Ir2Si3Ti3 in #189 | LDA+SOC | average DOS within approximately ±0.2 eV of the Fermi level 0.721 states/eV per atom
Te4V2Zn in #12 | GGA-PBEsol | average DOS within approximately ±0.2 eV of the Fermi level 0.333 states/eV per atom | near-EF spin polarization 42.78 % | largest on-site spin moment 1.961 μB
ScAu2Cd in Fm-3m, on the lattice of CeAu2Cd | r²SCAN | average DOS within approximately ±0.2 eV of the Fermi level 0.619 states/eV per atom | average vF 6.374 10⁵ m/s
Pd2TaZn in #123 | OFR2 | average DOS within approximately ±0.2 eV of the Fermi level 0.473 states/eV per atom
ZrAl2 (zirconium dialuminide) in #191, uniaxially strained by -4.5% along [1-100] | HSE | average DOS within approximately ±0.2 eV of the Fermi level 0.268 states/eV per atom | average vF 8.631 10⁵ m/s | applied uniaxial stress (σ > 0 for tension) -7.365 GPa
TaO (tantalum(II) oxide) in #166 | PBEsol+SOC | average DOS within approximately ±0.2 eV of the Fermi level 0.436 states/eV per atom | average vF 7.367 10⁵ m/s
B2 HfRh | LDA | average DOS within approximately ±0.2 eV of the Fermi level 0.879 states/eV per atom | average vF 5.781 10⁵ m/s
Pt3Te5Se in R3 | HSE06+D3(BJ) (remark: doubtful) | average DOS within approximately ±0.2 eV of the Fermi level 0.282 states/eV per atom
In4AuSb5 in I-4 | r²SCAN | average DOS within approximately ±0.2 eV of the Fermi level 0.404 states/eV per atom
CCuMo2 in #194 | r2SCAN+SOC | average DOS within approximately ±0.2 eV of the Fermi level 0.497 states/eV per atom
Pd3Al2 in I4/mmm | LAK | average DOS within approximately ±0.2 eV of the Fermi level 0.300 states/eV per atom
AgMgSr2 in #38 | r²SCAN | average DOS within approximately ±0.2 eV of the Fermi level 0.727 states/eV per atom | average vF 4.544 10⁵ m/s
Ni3N (trinickel nitride) in #187, using the Mn3N cell parameters | r²SCAN | average DOS within approximately ±0.2 eV of the Fermi level 0.616 states/eV per atom | average vF 2.868 10⁵ m/s | near-EF spin polarization -46.67 % | largest on-site spin moment 0.708 μB
BaGaSiF in P4/nmm, on the lattice of BaAlSiF | HSE (remark: doubtful) | average DOS within approximately ±0.2 eV of the Fermi level 0.081 states/eV per atom
W5Ag in Cmmm, +2% biaxial strain in the (001) plane, other dimensions held | r2SCAN+D3(BJ)+SOC | average DOS within approximately ±0.2 eV of the Fermi level 0.720 states/eV per atom | E_strained − E_unstrained 24.49 meV/atom | average in-plane stress (σxx + σyy)/2 (tensile > 0) 11.61 GPa
N4NbTaV2 in #156 | HSE | average DOS within approximately ±0.2 eV of the Fermi level 0.434 states/eV per atom